Computed values

[HSE06 on r2SCAN+rVV10 geometries] free-standing (112) slab of tetragonal (P42/nmc) Hf₀.₅Zr₀.₅O₂ with 8 cation layers, orientation given for a 3.6 Å × 3.6 Å × 5.2 Å cell, alternating hafnium and zirconium planes, biaxial strain ε = -3%, bare surfaces (remark: not checked against measurements; the film left that phase as it relaxed, and what it became depends on the search; the k-mesh can miss a band edge): ionisation energy (mean of both faces) = 6.86 eV, electron affinity (mean of both faces) = 2.32 eV, theoretical band gap (counting any surface states) = 4.54 eV
[one-shot HSE06 on r2SCAN+rVV10 orbitals and geometries] freestanding (111)-oriented monoclinic HfO₂ (P21/c) thin film with a thickness of 5 cation layers, each surface carrying 3 added H₂O per 49 Å² (remark: this method missed its lab check; sensitive to the arrangement of H; the k-mesh can miss a band edge): ionisation energy (from the bulk band edge, mean of both faces) = 7.41 eV
[HSE06 on r2SCAN+rVV10 geometries] unsupported 4-cation-layer (100) slab cleaved from ferroelectric o-ZrO₂ (Pca21), bare slab, polar direction along c (remark: this method missed its lab check; it may have no barrier to the lower form; only metastable; the k-mesh can miss a band edge): ionisation energy (from the bulk band edge, face with the higher vacuum level) = 8.84 eV, ionisation energy (from the bulk band edge, face with the lower vacuum level) = 8.46 eV